DFT results

Rb₂LiLuCl₆ (space group Fm3̄m), neutral Lu vacancy, 40-atom cell, from the pure elements
functional: PBEsol+D3
remark: doubtful: it includes the strain energy of another functional's geometry
defect formation energy: 11.99 eV